DFT results

We ran RPBE on NH2 adsorbed on bare Au(111) (coverage 0.86 per nm², intact) (remark: the real surface's reconstruction is left out) and found that its shortest bond from adsorbate N to surface Au is 2.20 Å.